DFT results

With DFT (LDA), we obtain for In3AlN3As in Pm (+2.4% biaxial strain in the (100) plane, other dimensions held) a total energy per atom referenced to zero strain of 15.70 meV/atom and a mean in-plane normal stress in the tension-positive convention of 6.014 GPa.
Calculations on Al₄SiO₈ in C2/m (ε_biax = -3.6% in the (001) plane) with DFT (r2SCAN) (remark: doubtful: two programs disagree under PBEsol) yield a total energy per atom referenced to zero strain of 32.76 meV/atom.
With GFN1-xTB (tight binding), we obtain for GaAlPAs in P3m1 ((0001)-plane biaxial strain: +3%, cell clamped out of plane) a total energy per atom referenced to zero strain of 18.28 meV/atom and a mean in-plane normal stress in the tension-positive convention of 4.094 GPa.
With PET-MAD-S 1.6 (machine-learned potential), we obtain for V₃Se in I4̄2m (uniaxial ε_[001] = +4.5%, ε_⊥ = 0) a total energy per atom referenced to zero strain of 21.48 meV/atom and a longitudinal stress in uniaxial tension (+) or compression (−) of 10.35 GPa.